{"compound": "non-crystalline HfO2 layer over a non-crystalline InGaZn4O7 underlayer", "system": "Ga atom (bonded to 3 O at 1.83 to 1.92 Å and 1 N at 1.91 Å; bonded to the added N; 0.5 Å into the amorphous InGaZn4O7 from the interface) at an O vacancy with added NH (charge 0; 1.2 Å into the amorphous InGaZn4O7 from the interface) in a stack", "method": "HSE06 ΔSCF", "remark": "atoms' shifts narrowly missed their lab check; one small model of the interface", "ΔE_B(Ga 2p) relative to the same atom in the defect-free system [eV]": -0.16}
{"compound": "β-Si3N4(0001) with 6.0 OH and 6.0 NH per nm²", "system": "reaction O-H* + MoO2Cl2 → O-MoO2Cl* + HCl at a full inhibitor layer of bis(dimethylamino)dimethylsilane (bound by SiMe2(NMe2)2 + H* → SiC4H12N* + C2H7N; 2.0 per nm²), 1.50 nm² cell, gas at 10 Pa", "method": "transition-state theory on HSE06-D3(BJ)//r2SCAN+rVV10", "remark": "not checked against measurements; an unconfirmed saddle; the slab has a lower form; with estimated vibrations", "Arrhenius activation energy of the surface reaction starting from the adsorbed state at 400 °C [eV]": 1.67, "log10 k_fwd (k_fwd in s⁻¹, adsorbed reactant) at 400 °C": 0.7, "log10 of the back-reaction rate constant in s⁻¹ at 400 °C": 7.0, "log10 of the reactive sticking coefficient at 400 °C": -12.9}
{"compound": "AlN (wurtzite), Zn content 8.33% and Hf content 8.33% of cation sites", "system": "(0001) film at -2% biaxial strain, one quasi-random Al40Zn4Hf4N48 cell", "method": "r2SCAN+rVV10", "mean Z*_⊥(Al), perpendicular to c [e]": 2.57, "mean transverse (Born) effective charge Z*_T of Al for displacement and polarization along c [e]": 2.71, "mean Z*_⊥(Zn), perpendicular to c [e]": 1.74, "mean transverse (Born) effective charge Z*_T of Zn for displacement and polarization along c [e]": 1.96, "mean Z*_⊥(Hf), perpendicular to c [e]": 3.55, "mean transverse (Born) effective charge Z*_T of Hf for displacement and polarization along c [e]": 4.10}
{"compound": "amorphous InGaZnO4 (cooled at 270 K/ps)", "system": "O atom (neighbours Ga at 1.84 Å (which has 4 O), Ga at 1.92 Å (4 O), In at 2.24 Å (5 O), In at 2.46 Å (6 O); 3.13 Å from the defect) at an O vacancy (charge +2; the missing O was bonded to 1 In, 1 Ga and 1 Zn; nearest metals Zn at 1.7 Å, In at 2.1 Å, Ga at 2.9 Å, Zn at 3.2 Å and Zn at 3.5 Å), 1 eV broadening, energy scale calibrated to ZnO's measured peak", "method": "LAK with a full core hole on r2SCAN geometries", "remark": "such values missed their lab check; a learned potential made the glass; includes a lasting rearrangement of the glass", "O K-edge XANES onset energy at σ = 0.25 Mb [eV]": 532.29, "center of gravity of the O K-edge absorption from 528 to 548 eV [eV]": 538.64, "1st peak energy in O K-XANES (of 4 peaks) [eV]": 534.5, "absorption peak position E_peak at the O K edge (peak 2 of 4) [eV]": 537.1, "energy position of peak 3 of 4 in the O K-edge absorption spectrum [eV]": 540.6, "location of the 4th of 4 maxima in the O K-edge absorption cross-section [eV]": 545.2}
{"compound": "fluorite-type CoSi2", "space_group": "Fm-3m, cubic", "system": "diffusion of Co-site Au via Co vacancies, path: the lowest for long-range travel", "method": "DFT (PBEsol)", "remark": "not checked against measurements", "diffusion barrier [eV]": 2.38, "activation volume for migration (positive when the barrier increases with pressure) [Å³]": 4.3, "rate of change of the diffusion barrier with equibiaxial tensile strain in the (001) plane, lowest value over orientations [meV/%]": -84, "strain derivative of the migration barrier for biaxial strain in the (001) plane (tensile positive), maximum over orientations [meV/%]": 33, "(∂E_m/∂ε)_min over orientations, uniaxial stress along [100], tension positive [meV/%]": -59, "upper limit over orientations of the slope of hopping barrier versus tensile strain, uniaxial loading along [100] [meV/%]": 14}
{"compound": "otherwise H-covered Si(110)", "system": "reaction GeH3CH3(g) → GeH2CH3* + H* (dissociative adsorption) at two bonded surface atoms (bare Si and bare Si), 1.25 nm² cell", "method": "transition-state theory on r2SCAN+rVV10", "remark": "this method missed its lab check on barriers", "log10 of the surface reaction rate constant in s⁻¹, starting from the adsorbed state, at 800 °C": 10.5, "log10 of the surface reaction rate constant in s⁻¹, starting from the adsorbed state, at 1000 °C": 10.8}
{"compound": "orthorhombic Ta3N5", "system": "C_N, on the 4c site with 4 Ta neighbours at a mean 2.14 Å", "method": "DFT (r2SCAN)", "net atomic charge of C from Bader analysis, defect charge state +5 [e]": 0.63, "net atomic charge of C from Bader analysis, defect charge state -1 [e]": -1.77}
{"compound": "single P dopant replacing a host atom 2.1 Å under the Cu(111) surface", "method": "rev-vdW-DF2", "z(P) − z(top atoms of clean surface) [Å]": -2.14, "off-site displacement of P [Å]": 0.08, "distance from the phosphorus atom to its nearest copper neighbor [Å]": 2.49, "q_Bader(P) [e]": -0.41, "largest atomic displacement in the host lattice [Å]": 0.04}